| compound | case | theory | remark | result |
|---|---|---|---|---|
| 2×2 adatom structure of clean Si(111) | reaction GaCl3(g) → GaCl2* + Cl* (dissociative adsorption; GaCl2 goes to the Si rest atom and Cl to the Si adatom) at an adatom and the nearest rest atom (bare Si and bare Si), 1.54 nm² surface cell | r²SCAN+rVV10 | not checked against measurements | reactant adsorption energy (negative if bound) -2.19 eV; reaction energy ΔE, separated reactants → product -2.53 eV |
| α-cristobalite SiO2(101) with single silanols (one OH per surface Si) at 4.9 per nm² | reaction O-SiMe2(NMe2)* + MeOH → O-SiMe2(OMe)* + HNMe2 (co-reactant's ligand exchange; following O-H* + SiMe2(NMe2)2 → O-SiMe2(NMe2)* + HNMe2; the grafted Si is bonded to one O of the surface), 1.63 nm² surface cell | RPBE//r²SCAN+rVV10 | not checked against measurements | reactant adsorption energy (negative if bound) -0.26 eV; energy of the separated products relative to the separated reactants -0.45 eV; reaction energy at the most stable site found, from separated reactants to separated products -0.57 eV |